Simulation summary

| Formula | Theory | Remark | Result |
|---|---|---|---|
| orthorhombic SrCO3(101) deposited on cubic SrO(100) | r2SCAN+rVV10 with HSE06 band edges | - | barrier height for holes going from the film to the substrate -1.46 eV; barrier height for electrons going from the substrate to the film 0.170 eV |
| orthorhombic AlGaN2(110) [wurtzite (10-10)] deposited on monoclinic Ag2ZnSiS4(010) | r2SCAN+rVV10 with HSE06 band edges | - | barrier height for holes going from the film to the substrate -0.666 eV; barrier height for electrons going from the substrate to the film 0.742 eV |
| cubic Al(111) on cubic Cs2PbCl6(111) | r2SCAN+rVV10 | - | minimum interfacial distance 2.25 Å; interface dipole -1.19 eV |
| cubic SrS(100) with a cubic PaN(111) overlayer | r2SCAN+rVV10 with HSE06 band edges | this method failed a lab check: a barrier's change between two metals on one substrate | Schottky barrier to the conduction band 0.131 eV; Schottky barrier to the valence band 3.29 eV |